Simulation summary

crystal & symmetry & system & observed & theory & remark & calculated bandgap [eV] \\
\hline
As$_4$CaIr$_4$La & P4/mmm, tetragonal & +4.5% biaxial strain in the (001) plane & - & HSE06 & - & 0.0 \\
cobalt(II) telluride (CoTe) & I-4m2, tetragonal & - & - & r2SCAN-L & - & 0.0 \\
cubic perovskite SrNbO3 & Pm-3m & +1.6% biaxial strain in the (111) plane & - & LAK & - & 0.0 \\
O$_6$ScY$_3$ & R3, rhombohedral & +0.8% uniaxial strain along [0001] & - & WC & - & 4.6 \\
Cu2CdSiS4 & Pmn21 & at 2.5 GPa & Cu2CdSiS4 (orthorhombic, Pmn21) at ambient pressure: band gap 2.45 eV & HSE06 & - & 2.5 \\
Ba$_3$Fe$_2$Se$_9$Sr & P3m1, trigonal & - & - & PBEsol & not the ground state & 0.0 \\
Ba3Hf2S7 & I4/mmm & +3.6% shear strain between [110] and [001] & - & MS1 & - & 1.0 \\
AlHfN$_6$Zr$_4$ & C2/m, monoclinic & +1% biaxial strain in the (001) plane, other dimensions held & - & r2SCAN+SOC & - & 0.0 \\
C10F8 & P21/c & at 1 GPa & - & HSE06+D3(BJ) & - & 4.0 \\
CoNi$_4$ & I4/m, tetragonal & - & - & HISS & - & 0.0 \\
MnSn$_6$ & Cmcm, orthorhombic & at 3 GPa & - & PBEsol & - & 0.0 \\
Ga2Se2Te & R3m & - & - & HSE06 & - & 0.0 \\
C$_5$H$_{10}$N$_2$O$_5$ & C2/c, monoclinic & at 0.5 GPa & - & GW (G₀W₀@PBEsol) & - & 7.9 \\
C$_4$N$_5$S$_3$ & P-1, triclinic & at 2 GPa & - & HSE06+D3(BJ) & - & 0.0 \\
CoNiPd$_2$ & I4/mmm, tetragonal & - & - & HSE06 & - & 0.0 \\
RuSiTi & Pnma, orthorhombic & - & - & LDA & - & 0.0 \\
Ta2TiSi3C6 & P3m1 & +2% biaxial strain in the (11-20) plane & - & HSE06 & - & 0.0 \\
Co$_2$O$_4$PdSi & Fmm2, orthorhombic & -1.5% biaxial strain in the (001) plane & - & HSE06 & - & 1.2 \\
InIr$_2$Sc & Fm-3m, cubic & - & - & HSEsol & - & 0.0 \\
FeHfLiO$_6$Ti & R3, rhombohedral & - & - & HSEsol & - & 3.6 \\
ordered TaMoS$_{3.5}$Te$_{0.5}$ & P3m1, trigonal & -1% uniaxial strain along [1-100] & - & r2SCAN+D3(BJ) & - & 0.0 \\
LaAuAg & I4mm & - & - & PBEsol+SOC & - & 0.0 \\
Al$_3$Ca$_2$MgPt$_4$ & P-4m2, tetragonal & - & - & LDA & - & 0.0 \\
ordered PbS$_{0.25}$Se$_{0.25}$Te$_{0.5}$ & I4/mmm, tetragonal & - & - & LAK & - & 0.7 \\